Computed values

According to r²SCAN+rVV10, Zn2Al3Sb3Te2 (space group Cmc21) has a net moment of 0.0 μB per atom. According to r²SCAN, Ir3O7 (space group P-1) has a bulk modulus of 183 GPa. At the r²SCAN level, the In2Ti2O7(110) surface (space group Fd-3m) (remark: perhaps lowered by a distortion) shows a surface energy of 1.0 J/m². At the r²SCAN, of the electrons alone, at long wavelengths level, AcInO3 (space group Pnma) shows a birefringence of 0.018 and a refractive index of 2.095. At the r²SCAN level, the (010) surface of VRu2Ir2 (space group C2/c) shows a work function of 4.8 eV. According to r²SCAN+U, Ba16Ni15MnO32 (space group P2/m) has a shear modulus of 30 GPa and a Young's modulus of 80 GPa. According to r²SCAN+rVV10, Cd2Sn2Sb3As (space group C2) has a density of 5.73 g/cm³, an energy above competing phases of 9 meV/atom and a cohesive energy of 2.71 eV/atom. At the HSE level, Cs3VSe4 (space group Pnma) shows a computed least direct gap of 2.40 eV and a computed band gap with spin-orbit coupling of 2.36 eV. According to r²SCAN+rVV10, ordered Hg0.375Cd0.625P2 (space group P1) has a volume of 23 Å³ per atom. According to r²SCAN, the (101) surface of LiMg6Ni (space group I4/mmm) (no spin) has a work function of 3.2 eV. According to r²SCAN+rVV10, SiP2O7 (space group P63/m) has an energy of formation of -2.5 eV per atom. At the r²SCAN+rVV10 level, Na2Cd (space group P63/mmc) shows a volume of 28 Å³ per atom. According to the study of adsorption in BEEF-vdW (on RPBE's structures), the (001) surface of RhIrCu2 (space group P4/nmm) (slab: large) has a spread of the adsorption energy of O over BEEF-vdW's ensemble of 0.22 eV, a spread of the adsorption energy of CO over BEEF-vdW's ensemble of 0.13 eV and a spread of the adsorption energy of O less that of CO over BEEF-vdW's ensemble of 0.20 eV. At the r²SCAN+U level, PbMn3(PO4)3 (space group Imma) shows a largest atomic moment of 4.23 μB, a magnetisation of 0.00 T and a lead of parallel spins over the best other order of -2 meV per magnetic atom. At the the study of doping limits (r²SCAN, against HSE06's band edges) level, ordered InAs0.8P0.2 (space group R3m) shows a n-type doping limit below the conduction-band bottom of -1.20 eV. At the r²SCAN+rVV10 level, HgMo2Te4 (space group P-3m1) shows a net moment of 0.0 μB per atom.